interstitial O in amorphous In-Ga-Zn oxide (In:Ga:Zn = 3:1:2) by DD-PBE0 (remark: a learned potential made the glass; not checked against measurements, and a related check on crystals missed) -> site-to-site standard deviation of the 0/-2 thermodynamic transition level 0.16 eV, site-to-site spread (1σ) in the (0/-2) defect level position above Ev 0.16 eV
the aqueous oxidation of the Si-Si bond of Si(SiH3)(OH)F-SiH3 (a cluster model of silicon) by H2O2, 3 further explicit waters, etchant at 1 mol/L, multistep oxidation by r²SCAN-D4/SMD//B3LYP-D4 (remark: this method missed its lab check) -> ΔG of the reactant complex vs. separated reactants (25 °C) 15.6 kJ/mol, Gibbs free energy of the intermediate (adduct) relative to the separated reactants at 25 °C 38.2 kJ/mol, ΔG(25 °C) for separated reactants → TS2 (Si–Si and O–O cleavage with Si–O formation and H transfer) 35.5 kJ/mol, Gibbs energy ΔG of the post-reactive complex relative to the reactants at infinite separation (25 °C) -525.0 kJ/mol
alpha-gallium(III) nitride, Au dopant on a Ga site, total magnetic moment 2 μB for q = 0 and 1 μB for q = -1 by r²SCAN (remark: such barriers missed their lab check, and real ones can be far lower) -> nonradiative electron capture barrier in the Marcus approximation, charge state 0 before capture 0.42 eV, Marcus-theory energy barrier to hole capture, initial charge -1 0.34 eV
an adlayer of chd on Ru(10-11), 1.59 nm² cell, chd: 1,3-cyclohexadiene by RPBE//rev-vdW-DF2 (remark: not checked against measurements; lies above a mixture of thinner and denser layers in rev-vdW-DF2) -> average chemisorption or physisorption energy per adsorbate at 3.2 per nm², negative if bound -0.13 eV
Al vacancy on the Al/Zr-terminated (100) surface of L1_2 Zr3Al, surface atoms repositioned to the most stable arrangement identified in the cell of the ideal termination by r²SCAN (remark: not checked against measurements; uses lower magnetic states in which it wasn't relaxed) -> 300 °C effective formation energy referred to the bulk crystal at stoichiometry 1.02 eV
HCl adsorbed on Co/Si-terminated CoSi(100) precovered with 8.5 Cl per nm², 1.17 nm² cell by optB88-vdW//rev-vdW-DF2 (remark: the same calculation in rev-vdW-DF2 missed its lab check on clean surfaces; the surface itself rearranges; it binds differently on the clean surface) -> ΔE_ads relative to the clean surface (positive = weaker adsorption) 0.20 eV
Ge(100)-(2×1):H with one H bonded to each Ge of every dimer, band of the Ge-H stretch of GeH bonded to three Ge (4 modes per cell) at the reacting site after the step Ge-H* + Hf(NEtMe)4 → Ge-Hf(NEtMe)3* + HNEtMe, in-plane cell area of 1.3 nm² by r²SCAN+rVV10 (remark: the product may have lower forms) -> lower end of the band's harmonic frequency range 2022 cm-1, harmonic wavenumber of the highest mode in the band 2054 cm-1
amorphous SiO2 film between (111)-oriented platinum electrodes, O atom (bonded to 1 Si at 1.62 Å and 2 Pt at 2.15 to 2.23 Å; 1.7 Å into the amorphous SiO2 from the electrode's outer plane) in a stack by r²SCAN (remark: one small model of the interface; the stack has a lower, rebuilt form) -> oxygen net charge from Bader partitioning of the ground-state density -1.33 e, screening charge (electrons gained) on the core-hole atom in bands within roughly 1 eV of EF -0.04
phosphosilicate glass (PSG) with P:Si = 1:8 (Si32P4O74 model), reaction Si-O + HCl → Si-Cl + H-O of one molecule with one Si-O bond, single typical site, bond length 1.62 Å, target Si coordination: 4 O, leaving O coordination: 2 Si, bond angle at O: 141°, molecule alongside but not yet reacted by r²SCAN+rVV10 (remark: the glass is a bond-switching model) -> Si(attacked)–O(leaving) distance 1.61 Å, Si···Cl separation of the attacked centre and the guest molecule's Cl 3.42 Å, separation between the incoming molecule's Cl and the transferred H 1.36 Å, distance between the leaving O and the transferred H 3.93 Å
gas-phase dissociative ionization e⁻ + AgCl(CNMe) → AgCl + CNMe⁺ + 2 e⁻, CNMe: methyl isocyanide by r²SCAN-D4//ωB97X-D3(BJ) (remark: not checked against measurements) -> 0 K thermochemical limit for the reaction 12.93 eV
one Ir atom on free-standing monolayer h-BN with a divacancy by RPBE on r²SCAN+rVV10 geometries (remark: the same calculation in r2SCAN+rVV10 missed its lab check) -> depth of the deepest binding site below the free-atom energy (positive if bound) 8.23 eV, transition-state energy for penetration relative to the free atom -7.42 eV, energy at the most stable site relative to an adatom on the pristine sheet -7.99 eV, transition-state energy for passing through the sheet, relative to an adatom on the pristine sheet -7.19 eV
gas-phase ligand-exchange reaction Pt(CH2CHCH2)2 + Al(CH3)3 → Pt(CH2CHCH2)(CH3) + Al(CH2CHCH2)(CH3)2 by PW6B95-D3(BJ)//ωB97X-D3(BJ) (remark: not checked against measurements) -> Δ‡H at 298 K (singlet PES, referenced to separated reactants) 19.4 kJ/mol
Pb2Y in Cmcm, after r2SCAN structural relaxation, unit cell with c < a < b by HSE -> G/A (ballistic) across (111) 0.514 ×10¹⁵ S/m²
polar orthorhombic Hf0.5Zr0.5O2 (No. 29) with 6.25% of the anions replaced by N and 3.12% of the O sites vacant to balance charge, fully relaxed Hf16Zr16O58N4 supercell, one special quasi-random structure by GGA-PBEsol -> εr^S (static, mean) 28.3, static dielectric constant along the long a axis at fixed strain 22.6, static relative permittivity εr along the b axis at constant strain 28.9, static dielectric constant along the polar c axis at fixed strain 33.5
amorphous InGaZnO4 (cooled at 270 K/ps), O atom (bonded to 3 In; 2.77 Å from the defect) at an O vacancy holding one H (charge +1; as H on metal; the missing O was bonded to 2 In, 1 Ga and 1 Zn; nearest metals Ga at 1.8 Å, In at 2.2 Å, In at 2.3 Å, Zn at 2.4 Å and In at 3.6 Å) by r²SCAN (remark: such values missed their lab check; a learned potential made the glass; the sign means little, as η is near 1) -> C_Q (e²qQ/h) of ¹⁷O -4.16 MHz, η (EFG) 0.91
breaking of the germanium-germanium bond in GeHF2-GeH3 (a molecular model of germanium) by the HF2⁻ ion in water, extra explicit waters: 3, etchant: 1 M, mechanism: associative by ωB97M-V/C-PCM//B3LYP-D4 (remark: this method missed its lab check; in ωB97M-V/SMD it lies below a neighboring minimum, so is no barrier from that side) -> relative free energy ΔG of transition state 2 (Ge–F bond making accompanied by 2 H transfers) at 25 °C with the separated reactants taken as zero 56.4 kJ/mol
amorphous In-Ga-Zn oxide (In:Ga:Zn = 2:1:3), Zn atom (bonded to 4 O; to 3 O without the defect; 2.67 Å from the defect) at interstitial H (charge +1; as a hydroxyl; nearest metals Zn at 2.3 Å, Zn at 2.3 Å, Zn at 2.7 Å, Zn at 2.7 Å and Ga at 2.8 Å) by LAK on r²SCAN geometries (remark: such values missed their lab check; a learned potential made the glass) -> ⁶⁷Zn NQCC (C_Q) 36.4 MHz
(0001) face of α-quartz (SiO2) carrying 9.7 geminal silanol groups per square nanometre, ordered monolayer of the aminosilane C15H35NOSi (O-H* + R-SiMe2(NMe2) → O-SiMe2R* + HNMe2, R = 11-hydroxyundecyl) by optB88-vdW on rev-vdW-DF2 geometries (remark: this kind of calculation missed its lab check) -> coverage Γ of lowest E per molecule (tested at 1.95, 2.44 and 3.25) 2.44 molecules/nm²
a-HfO2/a-SiO2 MIM structure (TiN(001) electrodes, added O dose of 1.7 × 10¹⁴ atoms/cm²), Si atom (bonded to 4 O at 1.59 to 1.65 Å; 4.1 Å into the amorphous SiO2 from the electrode's outer plane) in a stack by PBEsol ΔSCF on r²SCAN geometries (remark: atoms' shifts narrowly missed their lab check; one small model of the interface; the oxide's binding energies are probably too high) -> silicon 2p photoelectron binding energy Eb below the Fermi level, calibrated to one experimental reference line 103.65 eV
SiCl3CH3* dissociation to CH3* + SiCl3* on Si-terminated WSi2(112) (tetragonal phase) by harmonic transition-state theory on optB88-vdW//rev-vdW-DF2 (remark: the same calculation in rev-vdW-DF2 missed its lab check on barriers; only an estimate, as no saddle converged) -> base-10 logarithm of the forward reaction rate constant in s⁻¹ at 200 °C -7.9, base-10 logarithm of the forward reaction rate constant in s⁻¹ at 300 °C -4.3, base-10 logarithm of the forward reaction rate constant in s⁻¹ at 400 °C -1.7, 300 °C reverse rate constant per site at unit coverages, log10(k/s⁻¹) -14.3, log10 of the reactive sticking coefficient at 300 °C -16.0
shorted parallel-plate capacitor made of (0001)-oriented WZ Al0.67Sc0.33N and (111)-oriented, zirconium-terminated ZrN electrodes, t = 8 cation layers, cation-ordered alloy (minority species in zigzag chains), ZrN (B1) strained to lattice-match the film, abrupt monodomain model, P directed toward this interface by r²SCAN+rVV10 (remark: not checked against measurements) -> interface distance d from the film's terminal cations to the electrode's first atomic layer 2.38 Å, intralayer buckling of the electrode's 1st layer 0.02 Å, Bader charge per unit area of the electrode half nearer the interface 4.05 e/nm², average Bader charge per N atom in the film's outermost N layer -2.25 e, greatest out-of-plane protrusion of the film's N atoms past its interfacial cation layer -0.43 Å
the aqueous cleavage of the Si-Si bond of Si(OH)-Si at a corner of a ten-atom cage cut from silicon and capped with H, as on a (111) face (a cluster model of silicon) by water, 3 further explicit waters, in pure water, associative path by LC-ωPBE-D3(BJ)/SMD//B3LYP-D4 (remark: this method missed its lab check; the change with temperature is unreliable) -> decadic logarithm of the Eyring–Polanyi rate per bond in s⁻¹ at 80 °C in neat water -6.6, decadic logarithm of the Eyring–Polanyi rate per bond in s⁻¹ at 160 °C in neat water -4.6
gaseous HfF4(C2H4)⁺, doublet, in loosely held pieces, cation of: (ethylene)tetrafluorohafnium by ωB97X-D3(BJ) -> charge on the Hf atom from Hirshfeld population analysis (HPA) 1.13 e, lowest net atomic charge on F from Hirshfeld population analysis -0.24 e, most positive Hirshfeld charge on a single F atom -0.19 e, Hirshfeld spin density on Hf 0.01, lowest Hirshfeld spin population (Nα − Nβ) on one F atom 0.00, highest F Hirshfeld spin population 0.08
amorphous indium gallium zinc oxide with an atomic ratio of In:Ga:Zn = 3:1:1, O atom (bonded to 3 In and 1 Ga at 1.87 to 2.51 Å), quenched structure 2, no defects by HSE06 on r²SCAN geometries (remark: such values missed their lab check; a learned potential made the glass) -> C_Q (e²qQ/h) of ¹⁷O 3.40 MHz
Ta(CH3)3Cl2(ad) + Al(CH3CH(CH2)CH3)2(ad) → Ta(CH3)3Cl(ad) + Al(CH3CH(CH2)CH3)2Cl(ad) on Al3Ta(110) (Al-terminated) by harmonic transition-state theory on rev-vdW-DF2 (remark: this method missed its lab check on barriers; a pose with a barely broken bond is lower; further bonds break past the saddle) -> 300 °C reverse rate constant per site at unit coverages, log10(k/s⁻¹) -2.5
single N-for-O substitution in amorphous-phase Ga2O3, O site, d(Ga–O) = 1.82, 1.91, 1.95 Å in the defect-free cell by DD-PBE0 (remark: a learned potential made the glass; not checked against measurements, and a related check on crystals missed; a single hole may be bound too weakly; one site in one model) -> (+/0) defect level below the bottom of the conduction band 2.19 eV, (0/−) defect level below the bottom of the conduction band 1.76 eV, (+/0) defect level above the top of the valence band 2.78 eV, (0/−) defect level above the top of the valence band 3.21 eV
clean InP(110) surface, C atom (in C2H6Ga; bonded to 3 H and Ga; one of 2 alike) of reacted GaMe3 (split into C2H6Ga (on P) and CH3 (on In)), at a coverage of 0.68/nm² by r²SCAN on r²SCAN+rVV10 geometries (remark: other products may be lower) -> atoms-in-molecules (AIM) charge on C in the ground state -0.43 e, Bader charge of C with the core hole (hole charge included) -1.24 e, Bader electron gain ΔN of the adsorbate in response to core ionization (overestimates the transferred charge) 0.27
amorphous In-Ga oxide (In:Ga = 1:1), O atom (bonded to 2 In and 1 Ga; 2.91 Å from the defect) at an O vacancy holding two H (charge 0; as two H on metals; the missing O was bonded to 1 In and 2 Ga; nearest metals Ga at 1.9 Å, Ga at 2.0 Å, In at 2.2 Å, In at 3.5 Å and Ga at 3.7 Å) by r²SCAN (remark: not checked against measurements; a learned potential made the glass; with the core hole its sign may differ) -> initial-state O 1s core-level binding energy shift relative to the O average in the defect-free film 0.09 eV, ΔEB(O 1s, initial state) with respect to the same site in the defect-free cell -0.05 eV
amorphous indium gallium zinc oxide with an atomic ratio of In:Ga:Zn = 2:2:1, O atom (bonded to 2 In and 2 Ga; 3.51 Å from the defect) at interstitial H (charge +1; as a hydroxyl; nearest metals Ga at 2.4 Å, Ga at 2.4 Å, In at 2.9 Å, In at 3.1 Å and Ga at 3.1 Å) by HSE06 on r²SCAN geometries (remark: such values missed their lab check; a learned potential made the glass) -> C_Q (e²qQ/h) of ¹⁷O 3.69 MHz
w-ZnO:Mg with Mg at 66.7% of cation sites, (0001) film with εxx = εyy = 0% in the film plane, one Mg32Zn16O48 SQS supercell, all dipoles reversed together via the layered hexagonal structure by r²SCAN+rVV10 -> VTS per cation 20.63 Å³, ratio of lattice constants c/a at the transition state 1.378, computed VBM–CBM gap (at the transition state) 3.1 eV
one Au atom on suspended single-layer 1H-MoSe2 with a vacancy cluster of one Mo plus its six nearest-neighbour Se atoms by rev-vdW-DF2 on r²SCAN+rVV10 geometries (remark: the same calculation in r2SCAN+rVV10 missed its lab check; the empty opening is metastable) -> depth of the deepest binding site below the free-atom energy (positive if bound) 4.98 eV, energy at the most stable site relative to an adatom on the pristine sheet -4.04 eV
bcc Mo(110) with an ordered adlayer of one H atom per primitive surface cell, 1×1 surface unit cell by PBEsol + Boltzmann transport (remark: the same calculation in r2SCAN missed its lab check; the layer's order was imposed; the layer has no moiré or disorder to scatter from) -> 1 - p (0 for a specular surface) 0.107, dρ/d(1/t) per surface in the thick-film limit, averaged over transport directions 1.10 μΩ cm nm, (ρ − ρ_bulk)·d per surface of a thick film, current parallel to [001] 1.04 μΩ cm nm, (ρ − ρ_bulk)·d per surface of a thick film, current parallel to [1-10] 1.16 μΩ cm nm